[r2SCAN+rVV10] a-Si₃N₄ slab terminated by NH₂ (4.3 nm⁻²) and NH (4.3 nm⁻²), (cyclopentadienyl)tris(dimethylamido)hafnium adsorbed on a full inhibitor layer of acetic acid (bound by AcOH + NH2* → C2H3O2* + NH3; 4.3 per nm²), 1.16 nm² cell (remark: one patch of a glass that a learned potential made; the slab has a lower form): shortest carbon–hydrogen distance, from the molecule to an inhibitor = 2.58 Å, height of the precursor Hf atom above the topmost heavy atom of the undisturbed layer = 2.1 Å, sum of the Bader net atomic charges over the adsorbed molecule = 0.03 e
[r2SCAN+rVV10] amorphous Ta2O5 with 4.7 OH per nm², bis(ethylcyclopentadienyl)ruthenium adsorbed on a full inhibitor layer of aniline (bound by aniline + OH* → C6H6N* + H2O; 3.9 per nm²), less one molecule per cell,, 1.27 nm² cell (remark: crowded by its periodic images; one patch of a glass that a learned potential made; the slab has a lower form): shortest carbon–hydrogen distance, from the molecule to an inhibitor = 2.48 Å, height of the precursor Ru atom above the topmost heavy atom of the undisturbed layer = 1.4 Å, sum of the Bader net atomic charges over the adsorbed molecule = 0.01 e
[r2SCAN+rVV10] wurtzite-structure (B4) CoO(0001) with 5.7 bridging OH per nm², standing in for the native oxide of cobalt, bis(ethylcyclopentadienyl)ruthenium adsorbed on a full inhibitor layer of butanethiol (bound by BuSH + OH* → C4H9S* + H2O; 5.7 per nm²), 1.40 nm² cell: shortest carbon–hydrogen distance, from the molecule to an inhibitor = 2.65 Å, height of the precursor Ru atom above the topmost heavy atom of the undisturbed layer = 3.6 Å, sum of the Bader net atomic charges over the adsorbed molecule = 0.01 e
[r2SCAN+rVV10] Cu₂O(100) with 5.6 bridging OH/nm² (model of native copper oxide), bis(ethylcyclopentadienyl)ruthenium adsorbed on a full inhibitor layer of butylphosphonic acid (bound by BuPO3H2 + OH* → PC4H10O3* + H2O; 5.6 per nm²), 1.43 nm² cell (remark: crowded by its periodic images): shortest carbon–hydrogen distance, from the molecule to an inhibitor = 2.70 Å, height of the precursor Ru atom above the topmost heavy atom of the undisturbed layer = 3.7 Å, sum of the Bader net atomic charges over the adsorbed molecule = 0.01 e
[r2SCAN+rVV10] clean ruthenium (0001) surface, (cyclopentadienyl)tris(dimethylamido)hafnium adsorbed on a full inhibitor layer of 1,2,4-triazole (bound by triazole → C2H3N3*; 3.8 per nm²), 1.57 nm² cell: shortest carbon–hydrogen distance, from the molecule to an inhibitor = 2.35 Å, height of the precursor Hf atom above the topmost heavy atom of the undisturbed layer = 3.6 Å, sum of the Bader net atomic charges over the adsorbed molecule = 0.00 e
[r2SCAN+rVV10] bare Mo(110), tricarbonyl(cycloheptatriene)molybdenum adsorbed on a full inhibitor layer of pyridine (bound by pyridine → C5H4N* + ½ H2; 4.6 per nm²), less one molecule per cell,, 1.54 nm² cell: shortest carbon–hydrogen distance, from the molecule to an inhibitor = 2.65 Å, height of the precursor Mo atom above the topmost heavy atom of the undisturbed layer = 2.9 Å, sum of the Bader net atomic charges over the adsorbed molecule = -0.05 e
[r2SCAN+rVV10] bare W(110), Mo(CO)6 adsorbed on a full inhibitor layer of butyltrihydroxysilane (bound by Si(nBu)(OH)3 → SiC4H11O3* + ½ H2; 5.4 per nm²), 1.48 nm² cell: shortest carbon–hydrogen distance, from the molecule to an inhibitor = 2.73 Å, height of the precursor Mo atom above the topmost heavy atom of the undisturbed layer = 2.5 Å, sum of the Bader net atomic charges over the adsorbed molecule = -0.10 e
[r2SCAN+rVV10] OH-terminated amorphous Al₂O₃ (7.2 OH nm⁻²), bis(ethylcyclopentadienyl)ruthenium adsorbed on a full inhibitor layer of butylphosphonic acid (bound by BuPO3H2 + OH* → PC4H10O3* + H2O; 5.4 per nm²), less one molecule per cell,, 1.11 nm² cell (remark: one patch of a glass that a learned potential made; the reference layer relaxed to a lower form; the slab has a lower form): shortest carbon–hydrogen distance, from the molecule to an inhibitor = 2.38 Å, height of the precursor Ru atom above the topmost heavy atom of the undisturbed layer = -0.4 Å, sum of the Bader net atomic charges over the adsorbed molecule = 0.02 e
[r2SCAN+rVV10] amorphous SiO2 with 4.1 OH per nm², bis(cyclopentadienyl)ruthenium adsorbed on a full inhibitor layer of (dimethylamino)trimethylsilane (bound by SiMe3(NMe2) + H* → SiC3H9* + C2H7N; 2.8 per nm²), less one molecule per cell,, 1.45 nm² cell (remark: one patch of a glass that a learned potential made; the slab has a lower form): shortest carbon–hydrogen distance, from the molecule to an inhibitor = 2.65 Å, height of the precursor Ru atom above the topmost heavy atom of the undisturbed layer = 1.0 Å, sum of the Bader net atomic charges over the adsorbed molecule = 0.01 e
[r2SCAN+rVV10] clean copper (111) surface, tricarbonyl(trimethylenemethane)ruthenium adsorbed on a full inhibitor layer of benzenethiol (bound by PhSH → C6H5S* + ½ H2; 5.4 per nm²), less one molecule per cell,, 1.48 nm² cell: shortest carbon–hydrogen distance, from the molecule to an inhibitor = 2.61 Å, height of the precursor Ru atom above the topmost heavy atom of the undisturbed layer = 3.6 Å, sum of the Bader net atomic charges over the adsorbed molecule = -0.01 e
[r2SCAN+rVV10] bare TiN(100), tricarbonyl(trimethylenemethane)ruthenium adsorbed on a full inhibitor layer of benzotriazole (bound by benzotriazole → C6H4N3* + ½ H2; 5.0 per nm²), 1.78 nm² cell: shortest carbon–hydrogen distance, from the molecule to an inhibitor = 2.72 Å, height of the precursor Ru atom above the topmost heavy atom of the undisturbed layer = 3.5 Å, sum of the Bader net atomic charges over the adsorbed molecule = -0.01 e